Task: estimate the GGA-PBEsol result for CoLaC (P4_2/mmc).
Answer: D(E) averaged from about 0.4 eV below to about 0.4 eV above EF 0.728 states/eV per atom

Task: estimate the MS-PBEl result for Ba2RhIr3Sn4 (P-4m2).
Answer: D(E) averaged from about 0.4 eV below to about 0.4 eV above EF 0.633 states/eV per atom

Q: What does r²SCAN give for a neutral Al vacancy in TiTaAl2 (P4/mmm) (32-atom cell)?
A: The D(E) averaged from about 0.4 eV below to about 0.4 eV above EF is 0.603 states/eV per atom.

Task: estimate the HSE result for Si_In (site 2 of 4) in AlGaIn4Sb6 (C2) (1 out of 12).
Answer: D(E) averaged from about 0.4 eV below to about 0.4 eV above EF 0.354 states/eV per atom

Task: estimate the vdW-DF result for WReSn2S6Se2 (Cm).
Answer: D(E) averaged from about 0.4 eV below to about 0.4 eV above EF 0.313 states/eV per atom

Q: What does HISS give for Ag_Au^{0} (site 2 of 2) in SnAgAu6 (P-6m2) (24-atom supercell) (remark: doubtful)?
A: The D(E) averaged from about 0.4 eV below to about 0.4 eV above EF is 0.216 states/eV per atom.

Task: estimate the optB86b-vdW result for Ru2BaO6 (Pbam).
Answer: D(E) averaged from about 0.4 eV below to about 0.4 eV above EF 0.676 states/eV per atom

Task: estimate the r²SCAN+D3(BJ) result for LaYGa2Al2 (P-3m1).
Answer: D(E) averaged from about 0.4 eV below to about 0.4 eV above EF 0.501 states/eV per atom

Q: What does HSEsol give for Cd substituting for Al (8-fold site) in CoNi2Cu3Al6 (Cmmm) (8.33% Cd)?
A: The D(E) averaged from about 0.4 eV below to about 0.4 eV above EF is 0.213 states/eV per atom, the spin polarisation near the Fermi level is -8.87 %, the total spin magnetic moment of the cell is 2.417 μB and the maximum site-projected spin moment is 1.325 μB.

Task: estimate the LDA result for Mn substituting for Ni in Ti4NiC2 (Cmcm) (1 in 6).
Answer: D(E) averaged from about 0.4 eV below to about 0.4 eV above EF 0.620 states/eV per atom

Q: What does HSE give for a neutral Mo vacancy (6-fold site) in ZrMoCN (P3) (36-atom cell)?
A: The D(E) averaged from about 0.4 eV below to about 0.4 eV above EF is 0.257 states/eV per atom.

Task: estimate the LDA result for Sc4CSe3 (Cmmm).
Answer: D(E) averaged from about 0.4 eV below to about 0.4 eV above EF 0.375 states/eV per atom